Computed values

Ca2Co2BSi (#71), -1% equibiaxial strain in (100) / PET-OMAD-S (machine-learned potential) / ΔE vs. the undeformed cell: 1.413 meV per atom / mean biaxial stress (tension positive): -1.300 GPa
h-BN, under +4.5% shear between [11-20] and [1-100] / LDA / ΔE vs. the undeformed cell: 19.24 meV per atom / σ_shear: 15.72 GPa
BaSiF6 (Fm-3m), +4.5% biaxial strain in the (001) plane / PET-MAD-S 1.6 (machine-learned potential) / ΔE vs. the undeformed cell: 25.30 meV per atom / mean biaxial stress (tension positive): 3.866 GPa
3R-AgInO2, -3% uniaxial deformation along [11-20], cell otherwise fixed / PET-OMat-S+D3(BJ) (machine-learned potential) / ΔE vs. the undeformed cell: 7.092 meV per atom / tension-positive uniaxial stress: -5.191 GPa
K4IBrCl2F4 (#38), -4.5% equibiaxial strain in (001) / rev-vdW-DF2 / ΔE vs. the undeformed cell: 14.31 meV per atom / mean biaxial stress (tension positive): -2.023 GPa
t-Se, -3% equibiaxial strain in (10-10) / r2SCAN+D4 / ΔE vs. the undeformed cell: 6.920 meV per atom / mean biaxial stress (tension positive): -1.289 GPa
In2Al2PAs3 (#160), under +2.25% shear between [1-100] and [11-20] / GFN1-xTB (tight binding) / ΔE vs. the undeformed cell: 0.549 meV per atom / σ_shear: 0.373 GPa
Pt2S3Te (#156), +3% (0001) biaxial strain, out-of-plane dimension fixed / BEEF-vdW (remark: doubtful: it relaxed to a cell whose proportions differ from the given one's by over 8%) / ΔE vs. the undeformed cell: 19.55 meV per atom / mean biaxial stress (tension positive): 4.376 GPa
Al2SiS (#122), uniaxial strain ∥ [100]: -2% / GGA-PBEsol / ΔE vs. the undeformed cell: 1.455 meV per atom / tension-positive uniaxial stress: -1.015 GPa
CsCuSe (Cmcm), -2.4% uniaxial strain along [100] / LDA / ΔE vs. the undeformed cell: 1.316 meV per atom / tension-positive uniaxial stress: -0.514 GPa
wurtzite InN (P63mc), +3% shear strain between [1-100] and [0001] / GGA-PBEsol / ΔE vs. the undeformed cell: 2.040 meV per atom / σ_shear: 1.418 GPa
L21 MnCo2Al, +0.8% equibiaxial strain in (001) / MACE-MPA-0 (machine-learned potential) / ΔE vs. the undeformed cell: 1.187 meV per atom / mean biaxial stress (tension positive): 2.032 GPa
Ta2PtPd (#65), +1% equibiaxial strain in (001) / optB88-vdW (remark: doubtful) / ΔE vs. the undeformed cell: 4.361 meV per atom
ZnHgTe2 (#156), -3% equibiaxial strain in (11-20) / r2SCAN+SOC / ΔE vs. the undeformed cell: 13.18 meV per atom / mean biaxial stress (tension positive): -2.099 GPa
SbS2 (C2/m), -0.5% biaxial strain in the (001) plane / r2SCAN+rVV10+SOC / ΔE vs. the undeformed cell: 0.359 meV per atom / mean biaxial stress (tension positive): -0.493 GPa
In2TeS (Pmn21), +2% uniaxial strain along [001], other dimensions held / GGA-PBEsol (remark: doubtful: it relaxed to a cell whose proportions differ from the given one's by over 8%) / ΔE vs. the undeformed cell: 3.583 meV per atom / tension-positive uniaxial stress: 2.000 GPa
zinc-blende BeTe, -2.25% uniaxial deformation along [110], cell otherwise fixed / GGA-PBEsol / ΔE vs. the undeformed cell: 4.777 meV per atom / tension-positive uniaxial stress: -2.902 GPa
ZrS2 (#186), +3.6% uniaxial deformation along [0001], cell otherwise fixed / rev-vdW-DF2 / ΔE vs. the undeformed cell: 2.582 meV per atom / tension-positive uniaxial stress: 0.926 GPa
CsRbV2N4 (F-43m), -1% uniaxial strain along [110] / GGA-PBEsol / ΔE vs. the undeformed cell: 0.630 meV per atom / tension-positive uniaxial stress: -1.142 GPa
BaSr5Si2O10 (#42), -3.6% (001) biaxial strain, out-of-plane dimension fixed / rigid-ion Morse (force field) / ΔE vs. the undeformed cell: 20.91 meV per atom / mean biaxial stress (tension positive): -6.323 GPa
Na3InP2 (Ibam), -1% biaxial strain in the (001) plane / GGA-PBEsol / ΔE vs. the undeformed cell: 0.594 meV per atom / mean biaxial stress (tension positive): -0.390 GPa
RbSiH2 (#5), +1% equibiaxial strain in (100) / MS0 / ΔE vs. the undeformed cell: 0.240 meV per atom / mean biaxial stress (tension positive): 0.197 GPa
MgHfN2 (R-3m), -1.5% uniaxial strain along [0001], other dimensions held / GGA-PBEsol / ΔE vs. the undeformed cell: 3.125 meV per atom / tension-positive uniaxial stress: -5.592 GPa
In3AlP3As (#38), +1.2% equibiaxial strain in (010) / GGA-PBEsol / ΔE vs. the undeformed cell: 2.916 meV per atom / mean biaxial stress (tension positive): 1.563 GPa